Simulation summary

When interstitial fluorine (F$_\text{i}$) in tetragonal magnesium cadmium oxide (Mg$_3$CdO$_4$) in No. 139 is calculated with the study of a defect (r²SCAN, against HSE06's band edges, with one trapped carrier's self-interaction removed), the defect formation energy at mid-gap under the most favorable growth conditions is 2.37 eV and the E$_f$(F_i) at E$_F$ = E$_{VBM}$ + E$_g$/2 with μ_F at its elemental value is -0.96 eV.
We ran the study of a defect (r²SCAN, against HSE06's band edges) on phosphorus on the sulfur site (P$_\text{S}$) in hexagonal neodymium beryllium aluminum sulfide (Nd$_3$BeAlS$_7$) in No. 173 and found that its defect formation energy at mid-gap under the most favorable growth conditions is 1.33 eV.
We ran the study of a defect (r²SCAN, against HSE06's band edges, with one trapped carrier's self-interaction removed) on copper on the barium site (Cu$_\text{Ba}$) in orthorhombic barium zinc sulfide (Ba$_2$ZnS$_3$) in No. 62 and found that its defect formation energy at mid-gap under the most favorable growth conditions is 1.35 eV.
When Mg on Ga's site in RbGaO2 in I-42d is calculated with the study of a defect (r²SCAN, against HSE06's band edges, with one trapped carrier's self-interaction removed), the defect formation energy at mid-gap under the most favorable growth conditions is 0.45 eV.
When indium on the tin site (In$_\text{Sn}$) in orthorhombic barium tin sulfide (Ba$_3$SnS$_5$) in No. 62 is calculated with the study of a defect (r²SCAN, against HSE06's band edges), the defect formation energy at mid-gap under the most favorable growth conditions is -0.26 eV.
We ran the study of a defect (r²SCAN, against HSE06's band edges) on scandium on the silicon site (Sc$_\text{Si}$) in trigonal Al$_7$Si$_{16}$BC$_{16}$N$_8$ in No. 156 and found that its defect formation energy at mid-gap under the most favorable growth conditions is 3.05 eV.
We ran the study of a defect (r²SCAN, against HSE06's band edges, with one trapped carrier's self-interaction removed) on interstitial H in K2Cu2HfTe4 in P42/mcm and found that its defect formation energy at mid-gap under the most favorable growth conditions is 1.62 eV.
We ran the study of a defect (r²SCAN+rVV10, against HSE06's band edges) on antimony on the tellurium site (Sb$_\text{Te}$) in hexagonal aluminum telluride (Al$_2$Te$_3$) in No. 169 and found that its defect formation energy at mid-gap under the most favorable growth conditions is 0.85 eV.
When interstitial hydrogen (H$_\text{i}$) in rhombohedral scandium tungsten nitride (ScWN$_3$) in No. 161 is calculated with the study of a defect (r²SCAN, against HSE06's band edges), the defect formation energy at mid-gap under the most favorable growth conditions is 0.10 eV.
We ran the study of a defect (r²SCAN, against HSE06's band edges, with one trapped carrier's self-interaction removed) on Ga at the Ge position in AgGeInS4 in No. 33 and found that its defect formation energy at mid-gap under the most favorable growth conditions is 0.44 eV.
We ran the study of a defect (r²SCAN+rVV10, against HSE06's band edges) on interstitial H in Li3InO3 in R-3 and found that its defect formation energy at mid-gap under the most favorable growth conditions is -0.21 eV.
We ran the study of a defect (r²SCAN+rVV10, against HSE06's band edges, with one trapped carrier's self-interaction removed) on As on Se's site in Ge2SiSe4Br4 in P2221 and found that its defect formation energy at mid-gap under the most favorable growth conditions is 1.30 eV.
When phosphorus on the sulfur site (P$_\text{S}$) in rhombohedral lithium yttrium sulfide (LiYS$_2$) in No. 166 is calculated with the study of a defect (r²SCAN+rVV10, against HSE06's band edges), the defect formation energy at mid-gap under the most favorable growth conditions is 1.40 eV.
When interstitial H in CuAlSi2P4 in I-4 is calculated with the study of a defect (r²SCAN, against HSE06's band edges), the defect formation energy at mid-gap under the most favorable growth conditions is 1.67 eV.
We ran the study of a defect (r²SCAN, against HSE06's band edges) on interstitial Ni in Hf3GeSi2O12 in C2/c and found that its defect formation energy at mid-gap under the most favorable growth conditions is 3.85 eV and its E$_f$(Ni_i) at E$_F$ = E$_{VBM}$ + E$_g$/2 with μ_Ni at its elemental value is 3.78 eV.
When Te vacancy in Cs5Cd4As2Te2I3 in P4/mmm is calculated with the study of a defect (r²SCAN+rVV10, against HSE06's band edges), the defect formation energy at mid-gap under the most favorable growth conditions is 0.88 eV.
When interstitial sodium (Na$_\text{i}$) in tetragonal HfSiO$_4$ in No. 141 is calculated with the study of a defect (r²SCAN, against HSE06's band edges), the defect formation energy at mid-gap under the most favorable growth conditions is 2.31 eV and the E$_f$(Na_i) at E$_F$ = E$_{VBM}$ + E$_g$/2 with μ_Na at its elemental value is 1.47 eV.
When interstitial hydrogen (H$_\text{i}$) in tetragonal Cu$_2$S is calculated with the study of a defect (r²SCAN, against HSE06's band edges), the defect formation energy at mid-gap under the most favorable growth conditions is 1.74 eV.
We ran the study of a defect (r²SCAN, against HSE06's band edges, with one trapped carrier's self-interaction removed) on As on Se's site in CsDyZnSe3 in Cmcm and found that its defect formation energy at mid-gap under the most favorable growth conditions is 0.28 eV.
We ran the study of a defect (r²SCAN, against HSE06's band edges) on interstitial hydrogen (H$_\text{i}$) in orthorhombic potassium tantalum oxide (K$_3$TaO$_4$) in No. 62 and found that its defect formation energy at mid-gap under the most favorable growth conditions is 0.87 eV.
When interstitial hydrogen (H$_\text{i}$) in monoclinic AgCuBeSiTe$_4$ in No. 7 is calculated with the study of a defect (r²SCAN, against HSE06's band edges), the defect formation energy at mid-gap under the most favorable growth conditions is 1.45 eV.
We ran the study of a defect (r²SCAN+rVV10, against HSE06's band edges, with one trapped carrier's self-interaction removed) on magnesium on the dysprosium site (Mg$_\text{Dy}$) in orthorhombic Dy$_4$TeSe$_5$ in No. 43 and found that its defect formation energy at mid-gap under the most favorable growth conditions is 0.74 eV.
When interstitial hydrogen (H$_\text{i}$) in orthorhombic CuAlTeS in No. 26 is calculated with the study of a defect (r²SCAN, against HSE06's band edges), the defect formation energy at mid-gap under the most favorable growth conditions is 1.49 eV.
When copper on the magnesium site (Cu$_\text{Mg}$) in orthorhombic magnesium beryllium telluride (Mg$_3$BeTe$_4$) in No. 31 is calculated with the study of a defect (r²SCAN, against HSE06's band edges, with one trapped carrier's self-interaction removed), the defect formation energy at mid-gap under the most favorable growth conditions is 0.02 eV.
When nitrogen on the oxygen site (N$_\text{O}$) in trigonal PbPtTeO$_6$ in No. 163 is calculated with the study of a defect (r²SCAN, against HSE06's band edges), the defect formation energy at mid-gap under the most favorable growth conditions is 3.47 eV.
We ran the study of a defect (r²SCAN+rVV10, against HSE06's band edges) on C on N's site in HfNBr in Pmmn and found that its defect formation energy at mid-gap under the most favorable growth conditions is 1.44 eV.
When Si on P's site in LiAg2P3S9 in C2/m is calculated with the study of a defect (r²SCAN+rVV10, against HSE06's band edges), the defect formation energy at mid-gap under the most favorable growth conditions is 0.29 eV.
When interstitial Cl in CaHf2SiO7 in Cmcm is calculated with the study of a defect (r²SCAN, against HSE06's band edges), the defect formation energy at mid-gap under the most favorable growth conditions is 6.95 eV and the E$_f$(Cl_i) at E$_F$ = E$_{VBM}$ + E$_g$/2 with μ_Cl at its elemental value is 5.75 eV.
When interstitial H in WAs2S2 in Pc is calculated with the study of a defect (r²SCAN+rVV10, against HSE06's band edges), the defect formation energy at mid-gap under the most favorable growth conditions is 1.65 eV.
We ran the study of a defect (r²SCAN+rVV10, against HSE06's band edges, with one trapped carrier's self-interaction removed) on interstitial H in Mg3Te2I2 in P-3m1 and found that its defect formation energy at mid-gap under the most favorable growth conditions is 2.23 eV.
We ran the study of a defect (r²SCAN, against HSE06's band edges) on interstitial copper (Cu$_\text{i}$) in orthorhombic yttrium aluminum oxide (Y$_3$AlO$_6$) in No. 36 and found that its defect formation energy at mid-gap under the most favorable growth conditions is 3.16 eV and its E$_f$(Cu_i) at E$_F$ = E$_{VBM}$ + E$_g$/2 with μ_Cu at its elemental value is 3.16 eV.
When beryllium on the aluminum site (Be$_\text{Al}$) in defect chalcopyrite CdAl$_2$Te$_4$ in No. 82 is calculated with the study of a defect (r²SCAN+rVV10, against HSE06's band edges, with one trapped carrier's self-interaction removed), the defect formation energy at mid-gap under the most favorable growth conditions is 0.12 eV.